{"formula": "Ba2Cu2ThS5", "sg": "C2/m", "xc": "r2SCAN+rVV10", "formation energy per atom [eV/atom]": -1.8}